Within SevenNet-0+D3(BJ) (machine-learned potential), AlAsGa6P6 (space group R3m, No. 160) is found to have a Hill shear modulus of 28.02 GPa, a polycrystalline Young's modulus (Hill) of 75.04 GPa, an elastic stiffness c11 of 116.2 GPa, an elastic stiffness c12 of 58.44 GPa, an elastic stiffness c13 of 55.02 GPa and an elastic stiffness c33 of 131.3 GPa.
Within SevenNet-0 (machine-learned potential), Ga2Li2O3Te (space group C2, No. 5) is found to have a Hill shear modulus of 15.95 GPa, a polycrystalline Young's modulus (Hill) of 42.81 GPa, a νH of 0.342, a longitudinal wave speed cL in a polycrystal of 4.181 km/s, a polycrystalline transverse sound velocity of 2.049 km/s and a Debye temperature derived from elastic moduli of 261.6 K.
Within PET-OMat-S (machine-learned potential), FeGaTi (space group I4mm, No. 107) is found to have a Hill shear modulus of 43.85 GPa, a polycrystalline Young's modulus (Hill) of 118.0 GPa, an elastic stiffness c11 of 144.2 GPa, an elastic stiffness c12 of 115.3 GPa, an elastic stiffness c13 of 112.1 GPa and an elastic stiffness c33 of 179.4 GPa.
Within PET-OMat-S (machine-learned potential), MnMo5 (space group Cmmm) (remark: not the ground state) is found to have a Hill shear modulus of 94.87 GPa, a polycrystalline Young's modulus (Hill) of 248.5 GPa, a νH of 0.310, a longitudinal wave speed cL in a polycrystal of 5.911 km/s, a polycrystalline transverse sound velocity of 3.104 km/s and a Debye temperature derived from elastic moduli of 418.8 K.
Ag3Se4Zr (space group Pc, No. 7) was studied in PET-OMat-S (machine-learned potential), where its Hill shear modulus equals 4.22 GPa, its polycrystalline Young's modulus (Hill) equals 11.97 GPa, its frequency of the highest optical mode at Γ in the computed cell equals 260.2 cm-1, its energy difference ΔE with respect to the Fmm2 ordered configuration equals 22.40 meV per atom, its νH equals 0.418 and its longitudinal wave speed cL in a polycrystal equals 2.363 km/s.
Within PET-OMAD-S (machine-learned potential), PdV2 (space group Cmmm, No. 65) is found to have a Hill shear modulus of 44.15 GPa, a polycrystalline Young's modulus (Hill) of 123.2 GPa, a frequency of the highest optical mode at Γ in the computed cell of 320.1 cm-1, an energy difference ΔE with respect to the Fmmm ordered configuration of 68.17 meV per atom, a νH of 0.395 and a longitudinal wave speed cL in a polycrystal of 5.457 km/s.
Within SevenNet-0 (machine-learned potential), Cl4FK2Ti (space group P4/mmm, No. 123) is found to have a Hill shear modulus of 9.12 GPa, a polycrystalline Young's modulus (Hill) of 23.34 GPa, an elastic stiffness c11 of 27.38 GPa, an elastic stiffness c12 of 4.49 GPa, an elastic stiffness c13 of 9.78 GPa and an elastic stiffness c33 of 75.70 GPa.
LaGaTeSe (space group Pm) was studied in PET-MAD-S 1.6 (machine-learned potential), where its Hill shear modulus equals 27.02 GPa, its polycrystalline Young's modulus (Hill) equals 68.98 GPa, its νH equals 0.276, its longitudinal wave speed cL in a polycrystal equals 3.770 km/s, its polycrystalline transverse sound velocity equals 2.096 km/s and its Debye temperature derived from elastic moduli equals 228.8 K.
CaPt3Si2 (space group P6/mmm) (on the lattice of CaNi3Si2) was studied in SevenNet-l3i5 (machine-learned potential), where its Hill shear modulus equals 108.6 GPa, its polycrystalline Young's modulus (Hill) equals 294.9 GPa, its elastic stiffness c11 equals 516.4 GPa, its elastic stiffness c12 equals 279.8 GPa, its elastic stiffness c13 equals 259.4 GPa and its elastic stiffness c33 equals 474.5 GPa.
AgAl4CoPt2 (space group Cmmm, No. 65) was studied in SevenNet-l3i5 (machine-learned potential) (remark: doubtful: it relaxed to a cell whose proportions differ from the given one's by over 8%), where its Hill shear modulus equals 28.88 GPa, its polycrystalline Young's modulus (Hill) equals 81.79 GPa, its νH equals 0.416, its longitudinal wave speed cL in a polycrystal equals 4.572 km/s, its polycrystalline transverse sound velocity equals 1.735 km/s and its Debye temperature derived from elastic moduli equals 241.0 K.
LaOSc (space group P4/nmm, No. 129) was studied in MACE-MPA-0 (machine-learned potential), where its Hill shear modulus equals 13.93 GPa, its polycrystalline Young's modulus (Hill) equals 37.32 GPa, its elastic stiffness c11 equals 67.96 GPa, its elastic stiffness c12 equals 43.39 GPa, its elastic stiffness c13 equals 22.31 GPa and its elastic stiffness c33 equals 49.76 GPa.
Within PET-OMat-S (machine-learned potential), AlGeTa (space group Cmcm, No. 63) is found to have a Hill shear modulus of 71.45 GPa, a polycrystalline Young's modulus (Hill) of 183.2 GPa, a νH of 0.282, a longitudinal wave speed cL in a polycrystal of 5.003 km/s, a polycrystalline transverse sound velocity of 2.756 km/s and a Debye temperature derived from elastic moduli of 359.1 K.